Calculated properties

ThIr5(11-21) [P6/mmm] on a Na2PtO2(011) [Immm] substrate
functional: r²SCAN+rVV10
shortest interatomic distance across the interface: 2.39 Å
interfacial dipole energy: 2.66 eV

In0.25Al0.1875Ga0.5625As/Al0.375Ga0.625As0.75Sb0.25 on GaAs(001)
functional: HSE06 with spin–orbit coupling
conduction-band offset (second layer minus the first layer): 0.374 eV
valence-band offset (first layer minus the second layer): -0.226 eV
calculated E_g(first layer): 1.26 eV
calculated E_g(second layer): 1.41 eV

vertical PtSe2/PtTe2 heterostructure of monolayers
functional: r²SCAN+rVV10 with HSE06 band edges
conduction-band offset (top layer minus the bottom layer): -0.0272 eV

C(100) [Fd-3m] on a BaCu2O2(001) [I41/amd] substrate
functional: r²SCAN+rVV10
W_sep: 1.72 J/m^2
shortest interatomic distance across the interface: 1.87 Å

InGaP (In content 50%)/In0.3125Al0.25Ga0.4375P heterojunction on a (001) GaAs substrate
functional: HSE06 with spin–orbit coupling
conduction-band offset (second layer minus the first layer): 0.0331 eV
valence-band offset (first layer minus the second layer): 0.0708 eV
calculated E_g(first layer): 1.94 eV
calculated E_g(second layer): 2.04 eV

I-42d AgInSe2(103) on Fd-3m Si(100), fit 2
functional: r²SCAN+rVV10 with HSE06 band edges
valence-band offset (film minus the substrate): -0.340 eV
conduction-band offset (film minus the substrate): -0.573 eV

KrF2(112) [I4/mmm] on a TiPtGe(110) [F-43m] substrate
functional: r²SCAN+rVV10
W_sep: 5.80 J/m^2
shortest interatomic distance across the interface: 1.79 Å
interfacial dipole energy: 1.76 eV

GaSb/InAsSb (Sb content 50%) heterojunction on a (001) GaSb substrate
functional: HSE06 with spin–orbit coupling
conduction-band offset (second layer minus the first layer): -0.601 eV
valence-band offset (first layer minus the second layer): 0.0864 eV
calculated E_g(first layer): 0.589 eV
calculated E_g(second layer): 0.0744 eV

Fm-3m SrCl2(111) on I41/amd Mg2NF(100)
functional: r²SCAN+rVV10 with HSE06 band edges
valence-band offset (film minus the substrate): -2.68 eV
conduction-band offset (film minus the substrate): 0.292 eV

Hg0.0625Zn0.125Cd0.8125S0.5Se0.1875Te0.3125/ZnTe heterojunction on a (001) ZnTe substrate
functional: HSE06 with spin–orbit coupling
conduction-band offset (second layer minus the first layer): 1.19 eV
valence-band offset (first layer minus the second layer): -0.462 eV
calculated E_g(first layer): 1.26 eV
calculated E_g(second layer): 1.99 eV

Cu(111) on Na2O(111) (antifluorite structure)
functional: r²SCAN+rVV10
equilibrium interfacial distance d_0: 2.82 Å

ordered In0.5Ga0.5AlO3 (space group C2/c)
functional: r²SCAN+rVV10
interfacial adhesion work W_adh with Ag(001) at the r²SCAN+rVV10 level: 0.69 J/m^2
r2SCAN+rVV10 interfacial energy with Ag(001): 1.38 J/m^2
wetting ratio with the silver (001) surface calculated using r2SCAN with the rVV10 van der Waals correction: 0.27